DFT results

formula	space group	system	method	remark	result
monoclinic Cu2GeS3	Cc	(001) surface	r²SCAN	may be polar	specific surface energy 0.4 J m-2
La₂NiGa	Amm2	-	r²SCAN	-	magnetization M 0.0 μ_B/atom
CaRh₅P₃	Cmcm	-	r2SCAN+DMFT at 600 K with a fixed double counting, paramagnetic	-	DMFT-calculated electronic gap of the paramagnet 0.0 eV; correlation-induced mass enhancement calculated with DMFT 1.10; electronic specific heat coefficient γ per formula unit from dynamical mean-field theory 7.6 mJ/(mol K²); highest DMFT-calculated instantaneous local moment along the quantization axis 1.18 μB; maximum single-axis long-lived local moment of the paramagnetic phase from DMFT 0.06 μB
Pd₂Au₅	C2/c	(201) face	r²SCAN	-	work function 5.2 eV